amorphous SiO2 surface bearing 4.1 OH groups per nm², reaction O-H* + RuCpEt(CO)2 → O-RuEt(CO)2* + CpH (RuCpEt(CO)2 = dicarbonyl(cyclopentadienyl)(ethyl)ruthenium) at a full inhibitor layer of (dimethylamino)trimethylsilane (bound by SiMe3(NMe2) + H* → SiC3H9* + C2H7N; 2.8 per nm²), lateral cell area 1.45 nm², under 10 Pa of gas
functional: transition-state theory on rev-vdW-DF2//r2SCAN+rVV10
remark: not checked against measurements; a higher saddle may lie on the way; an unconfirmed saddle; one patch of a glass that a learned potential made; the slab has a lower form; with estimated vibrations
Arrhenius activation energy at 250 °C, relative to the adsorbed state: 3.27 eV
lg(k/s⁻¹) for the reaction starting from the adsorbed state, 250 °C: -19.5
log10 k_r (reverse reaction, k_r in s⁻¹) at 250 °C: 8.2
base-10 logarithm of the reactive sticking coefficient, 250 °C: -33.8

Ru(0001) (clean surface), reaction [C4H10O3P]H* + Hf(NEtMe)4 → [C4H10O3P]Hf(NEtMe)3* + HNEtMe (Hf(NEtMe)4 = tetrakis(ethylmethylamido)hafnium) at a full inhibitor layer of butylphosphonic acid (bound by BuPO3H2 → PC4H10O3* + ½ H2; 5.7 per nm²), lateral cell area 1.57 nm², under 10 Pa of gas
functional: transition-state theory on optB88-vdW//r2SCAN+rVV10
remark: not checked against measurements; a lower path may exist; from a constrained structure, not a true saddle; the reference layer relaxed to a lower form; with estimated vibrations
Arrhenius activation energy at 250 °C, relative to the adsorbed state: 7.11 eV
lg(k/s⁻¹) for the reaction starting from the adsorbed state, 250 °C: -58.8
base-10 logarithm of the reactive sticking coefficient, 250 °C: -70.3

amorphous Al2O3 surface bearing 7.2 OH groups per nm², reaction O-H* + MoF6 → O-MoF5* + HF at a full inhibitor layer of (dimethylamino)trimethylsilane (bound by SiMe3(NMe2) + H* → SiC3H9* + C2H7N; 2.7 per nm²), less one molecule per cell,, lateral cell area 1.11 nm², under 10 Pa of gas
functional: transition-state theory on rev-vdW-DF2//r2SCAN+rVV10
remark: not checked against measurements; one patch of a glass that a learned potential made; the slab has a lower form; with estimated vibrations
Arrhenius activation energy at 400 °C, relative to the adsorbed state: 0.64 eV
lg(k/s⁻¹) for the reaction starting from the adsorbed state, 400 °C: 8.5
log10 k_r (reverse reaction, k_r in s⁻¹) at 400 °C: 4.3
base-10 logarithm of the reactive sticking coefficient, 400 °C: -4.3

Cu(100) (clean surface), reaction MoF6 → MoF5* + F*, lateral cell area 1.01 nm², under 10 Pa of gas
functional: transition-state theory on r2SCAN+rVV10
remark: this method missed its lab check on sticking probabilities
Arrhenius activation energy at 250 °C, relative to the adsorbed state: 0.79 eV
log10 of the prefactor of the reaction from the adsorbed state in s⁻¹ at 250 °C: 11.6
lg(k/s⁻¹) for the reaction starting from the adsorbed state, 250 °C: 4.0
log10 k_r (reverse reaction, k_r in s⁻¹) at 250 °C: 7.4
log10(forward TOF / s⁻¹) at 250 °C, without the back reaction: 3.8

amorphous Si3N4 with 4.3 NH2 and 4.3 NH per nm², reaction N-H* + WOCl4 → N-WOCl3* + HCl, 1.16 nm² cell, gas at 10 Pa
functional: transition-state theory on rev-vdW-DF2//r2SCAN+rVV10
remark: this method missed its lab check on sticking probabilities; includes a surface proton's move; its edge-sharing tetrahedra may be unusually reactive; one patch of a glass that a learned potential made; the saddle may be that of another motion; the slab has a lower form
Arrhenius activation energy at 250 °C, relative to the adsorbed state: 1.25 eV
lg(k/s⁻¹) for the reaction starting from the adsorbed state, 250 °C: 3.7

clean (100)-oriented TiN surface, reaction Ru(tmm)(CO)3 → Ru(tmm)(CO)2* + CO* (Ru(tmm)(CO)3 = tricarbonyl(trimethylenemethane)ruthenium) at a full inhibitor layer of hexafluoroacetylacetone (enol) (bound by Hhfac → C5HO2F6* + ½ H2; 2.8 per nm²), less one molecule per cell,, lateral cell area 1.78 nm², under 10 Pa of gas
functional: transition-state theory on r2SCAN+rVV10
remark: not checked against measurements; its electronic state is in doubt; the inhibitors move aside, over an unknown barrier; with estimated vibrations
Arrhenius activation energy at 250 °C, relative to the adsorbed state: 1.32 eV
log10 of the prefactor of the reaction from the adsorbed state in s⁻¹ at 250 °C: 11.3
lg(k/s⁻¹) for the reaction starting from the adsorbed state, 250 °C: -1.4
log10 k_r (reverse reaction, k_r in s⁻¹) at 250 °C: 8.3
log10(forward TOF / s⁻¹) at 250 °C, without the back reaction: -7.9

amorphous HfO2 with 6.7 OH per nm², reaction PH3 → PH2* + H* (with the H going to the surface's O), 1.19 nm² cell, gas at 10 Pa
functional: transition-state theory on ωB97M-V//r2SCAN+rVV10
remark: r2SCAN+rVV10 missed its lab check on sticking probabilities; one patch of a glass that a learned potential made; other bonds change too
Arrhenius activation energy at 250 °C, relative to the adsorbed state: 1.00 eV
lg(k/s⁻¹) for the reaction starting from the adsorbed state, 250 °C: 1.9
log10 k_r (reverse reaction, k_r in s⁻¹) at 250 °C: 9.8
log10(forward TOF / s⁻¹) at 250 °C, without the back reaction: -3.7

bare W(110), reaction [C4H10O3P]H* + Hf(NMe2)4 → [C4H10O3P]Hf(NMe2)3* + HNMe2 (Hf(NMe2)4 = tetrakis(dimethylamido)hafnium) at a full inhibitor layer of butylphosphonic acid (bound by BuPO3H2 → PC4H10O3* + ½ H2; 5.4 per nm²), less one molecule per cell,, 1.48 nm² cell, gas at 10 Pa
functional: transition-state theory on r2SCAN+rVV10
remark: not checked against measurements; the reference layer relaxed to a lower form; with estimated vibrations
Arrhenius activation energy at 250 °C, relative to the adsorbed state: 1.34 eV
log10 of the prefactor of the reaction from the adsorbed state in s⁻¹ at 250 °C: 8.5
lg(k/s⁻¹) for the reaction starting from the adsorbed state, 250 °C: -4.4
base-10 logarithm of the reactive sticking coefficient, 250 °C: -17.6

amorphous Ta2O5 surface bearing 4.7 OH groups per nm², reaction O-H* + Ru(acac)3 → O-Ru(acac)2* + Hacac (Ru(acac)3 = tris(acetylacetonato)ruthenium), lateral cell area 1.27 nm², under 10 Pa of gas
functional: transition-state theory on rev-vdW-DF2//r2SCAN+rVV10
remark: this method missed its lab check on sticking probabilities; crowded by its periodic images; one patch of a glass that a learned potential made; the slab has a lower form
Arrhenius activation energy at 250 °C, relative to the adsorbed state: 1.63 eV
lg(k/s⁻¹) for the reaction starting from the adsorbed state, 250 °C: -2.1
log10 k_r (reverse reaction, k_r in s⁻¹) at 250 °C: 1.2
base-10 logarithm of the reactive sticking coefficient, 250 °C: -8.5

wurtzite CoO(0001) with 5.7 bridging OH per nm² (a model of native cobalt oxide), reaction O-H* + Hf(OiPr)4 → O-Hf(OiPr)3* + iPrOH (Hf(OiPr)4 = tetraisopropoxohafnium), lateral cell area 1.40 nm², under 10 Pa of gas
functional: transition-state theory on r2SCAN+rVV10
remark: this method missed its lab check on sticking probabilities; includes a rearrangement of the surface
Arrhenius activation energy at 250 °C, relative to the adsorbed state: 0.40 eV
log10 of the prefactor of the reaction from the adsorbed state in s⁻¹ at 250 °C: 13.1
lg(k/s⁻¹) for the reaction starting from the adsorbed state, 250 °C: 9.3